Computed values

At the r2SCAN level, the (010) surface plane of Y2ThRu (#62) (remark: on (010), C next to Y, H to Th and Y) shows an E_ads(dissociated CH4, adjacent fragments, r2SCAN) of -1.23 eV.